First-principles data

r2SCAN meta-GGA predicts that diffusion of the pair of substitutional P and a vacancy on Ni sites along the Σ9 (221)[1-10] symmetric tilt grain boundary in CsCl-type NiAl (remark: not checked against measurements) has a segregation energy relative to the same defect in bulk NiAl (negative = favourable) of -1.92 eV.